Calculated properties

1. non-crystalline In–Ga–Zn oxide with [In]:[Ga]:[Zn] = 2:3:1, In atom (with a share of the trapped electrons; neighbours O at 2.19, 2.20, 2.26, 2.28 and 2.44 Å; nearest metal Ga at 3.07 Å; 1.91 Å from the defect) at an O vacancy (charge 0; the missing O was bonded to 2 In and 2 Ga; nearest metals Ga at 1.7 Å, In at 1.9 Å, Ga at 2.6 Å, In at 2.7 Å and Ga at 3.6 Å): r2SCAN meta-GGA (remark: a learned potential made the glass) gain ΔNs in sphere-integrated s-state occupation, referenced to the same atom in the defect-free system 0.07
2. Al3O3N (amorphous), reaction Al-N + H2 → Al-H + H-N of one molecule with one Al-N bond, at one 1.92 Å bond picked for a low transition state, with the attacked Al bonded to 1 O and 3 N, and the leaving N to 4 Al at angles of 101°, 106° and 133° to the bond, at the transition state: r2SCAN+rVV10 (remark: a learned potential made the glass; other bonds change too) imaginary frequency (rest of the glass fixed) 522 cm-1, internuclear distance r between the attacked aluminum and the leaving nitrogen 2.72 Å, distance from the molecule-derived attacking H to the attacked Al site 1.77 Å, distance between the molecule's attacking and transferred hydrogen atoms 0.87 Å, distance d(N–H) between the leaving and transferred atoms 1.55 Å
3. reaction TiCpCl2* → TiCpCl* + Cl* on Si/Ti-terminated Ti5Si3(0001): harmonic transition-state theory on optB88-vdW//rev-vdW-DF2 (remark: the same calculation in rev-vdW-DF2 missed its lab check on barriers; the program warned about an electronic state; an adsorbate's ring lies on the surface, and has nearly left its metal) log10(kf/s⁻¹) at 200 °C 9.1, log10(kf/s⁻¹) at 300 °C 9.8, log10(kf/s⁻¹) at 400 °C 10.2
4. clean m-HfO2(001), surface Hf atom (bonded to 4 O, and to 2 C of the adsorbate; 0.8 Å below the adsorbate-free surface's top heavy atom) beside intact adsorbed RuCp2, coverage = 0.95/nm2: HSE06 ΔSCF on r2SCAN+rVV10 geometries (remark: its lab check passed, but had no case like this; the surface is metastable, as it has a lower form; its calibration, in a metal, may not carry over; a bond of the surface opens; less sure, as electrons probably drifted into a level that the hole pulls down; less sure for a transition metal in a compound) BE(Hf 4f7/2) relative to E_vac of the surface prior to adsorption (single-line experimental calibration) 22.26 eV
5. non-crystalline In–Ga–Zn oxide with [In]:[Ga]:[Zn] = 10:1:1, O atom (neighbours In at 2.16 Å (which has 6 O), In at 2.16 Å (6 O), In at 2.18 Å (6 O), In at 2.19 Å (5 O); 3.65 Å from the defect) at an O vacancy (charge +2; the missing O was bonded to 2 In and 1 Ga; nearest metals Ga at 2.1 Å, In at 2.4 Å, In at 2.4 Å, Zn at 2.9 Å and In at 3.5 Å): r2SCAN meta-GGA (remark: such values missed their lab check; a learned potential made the glass) C_Q(¹⁷O) 0.53 MHz, asymmetry parameter of the nuclear quadrupole interaction 0.12
6. Si4O5N2/Si(001) interface, Si dangling bond (backed by three Si, a centre of the Pb family) with P in place of the Si (charge 0; 0.9 Å into the Si from the interface; nearest its centre are P at 0.0 Å, Si at 2.2 Å and Si at 2.3 Å) in a stack: PBEsol on HSE06 geometries (remark: atoms' shifts narrowly missed their lab check; one small model of the interface) mean initial-state O 1s core-electron binding energy shift (ΔCEBE) induced by the defect on 2 atoms lying 3.8 Å from its centre 0.00 eV, initial-state O 1s XPS shift produced by the defect at a single atomic site 3.9 Å from its center 0.02 eV
7. cubic Y2O3 (Ia-3), Hf on Y's site next to N on O's site, charge +1, spin 1/2, on the Y site with 6 O at a mean 2.28 Å, about C1 symmetry, nucleus: O with 1 Hf at 2.11 Å and 3 Y at 2.36 to 2.38 Å, 2.77 Å from the atom with the most spin: r2SCAN on HSE06 geometries (remark: in a test radical the isotropic part was over 25% off the all-electron value) isotropic ¹⁷O HFCC -21.0 MHz, axial component of the ¹⁷O hyperfine tensor, (A∥ − A_iso)/2 -9.67 MHz
8. CHCHCHC* + C2* formation from CCHCHCHCC* on the (210) plane of TiSi with a terminating Si layer (unit cell edges b < c < a): optB88-vdW//rev-vdW-DF2 (remark: not checked against measurements) reaction energy relative to isolated adsorbed species, without coadsorbate interactions 0.14 eV
9. AlH2(Me-amd)* → AlH2* + Me-amd* over Cu(111), Me-amd: N,N'-dimethylacetamidinate: rev-vdW-DF2 (remark: this method missed its lab check; DFT didn't follow the whole path) transition-state energy relative to the adsorbed reactant 0.63 eV
10. vacancy-compensated Ag-doped Pca2₁ Hf0.5Zr0.5O2, Ag on 6.25% of cation sites and vacancies on 4.69% of O sites, zero pressure, single Hf15Zr15Ag2O61 SQS realization, lowest switching path found with all atoms free to move independently, 32 f.u.: r2SCAN meta-GGA (remark: not checked against measurements; its saddle is one of uniform reversal) ferroelectric switching energy barrier 13.7 meV per formula unit
11. IGZO (ZnInGaO4) (#160), Rh-for-In substitution, ordered supercell, charge state 0, isotropic average: HSE06 (partly with r2SCAN force constants) + T-matrix and Boltzmann transport (remark: the same calculation in r2SCAN missed its lab check; the real, disordered material conducts heat much less well) defect concentration giving ΔκL/κL,0 = −10% at 300 K 2.5e+20 cm⁻³
12. ruthenia (RuO2) (#136), one Cl atom captured by the O monovacancy, Cl neighboring 3 Ru and 5 O, vacancy creation included, reference states: Cl2(g) for added Cl, elemental oxygen for removed O: RPBE on rescaled r2SCAN geometries (remark: not checked against measurements; run without spin, though r2SCAN would give the crystal moments) E_sol (no ZPE) 2.65 eV, solution energy E_sol with r²SCAN ZPE 2.70 eV
13. clean Ru(0001), band of the umbrella of CH3 bonded to three Ru (one mode per cell) at the reacting site after the step OMe* → O* + CH3* (earlier: OMe is adsorbed alone), lateral cell size 1.0 nm²: DFT (PBEsol) (remark: not checked against measurements; the product may have lower forms) out-of-plane IR intensity per cell 25 km/mol
14. TiN (Fm-3m), Cd migration by the vacancy mechanism, on Ti's site, paired with a vacancy of Ti: r2SCAN meta-GGA (remark: this method missed its lab check) diffusion activation energy at constant vacancy concentration 3.52 eV
15. polar o-phase (Pca21) ZrO2 (111) film with 6 layers of metal ions and vacuum on both sides, polarization ∥ c, OH⁻ on +P and H⁺ on −P, 1 of each per 46 Å² cell, with 2 La_Zr and 1 O vacancy, dopants placed mid-slab: r2SCAN on r2SCAN+rVV10 geometries (remark: not checked against measurements; the doped film is only metastable) La dopant formation energy with hexagonal La2O3 as source and monoclinic ZrO2 as sink 0.378 eV per La
16. Cl atom transfer from adsorbed AlCl2F to the Al-terminated Ni2Al3(10-11) surface, leaving AlClF*: harmonic transition-state theory on optB88-vdW//rev-vdW-DF2 (remark: the same calculation in rev-vdW-DF2 missed its lab check on barriers) log10(kf/s⁻¹) at 200 °C 7.8, log10(kf/s⁻¹) at 300 °C 8.7, log10(kf/s⁻¹) at 400 °C 9.4, lg(k_rev/s⁻¹) at 300 °C, site-normalised, unit coverages 9.7, log10 of the probability of reaction per surface impingement from the gas at 300 °C 0.0